First-principles data

initially bare Si(100), with buckled dimers (p(2×2)), after adding 13.5 Cl per nm², one impact of a neutral 25 eV Ar atom, incident along the normal, on a line that passes 1.76 Å from Cl 2.7 Å below the top and 1.50 Å from Si 7.7 Å below the top, slab at 0 K, depths below the host's highest atom, negative above it / r²SCAN molecular dynamics (remark: one trajectory, not a mean) / kinetic energy of the projectile (at 38.3 fs) 20.29 eV / kinetic energy of the projectile (at 44.9 fs) 18.22 eV / kinetic energy of the projectile (at 108.5 fs) 4.85 eV / kinetic energy of the projectile (at 257.7 fs) 2.60 eV / kinetic energy of the projectile (at 452.7 fs) 0.39 eV / kinetic energy of the projectile (at 725.7 fs) 0.95 eV